We ran DFT (r2SCAN) on the (100) surface of Sc3SeS2 (Immm) (5.5 Å film) and found that its electronic density of states near the Fermi level (within about 0.2 eV) is 0.586 states/eV per atom.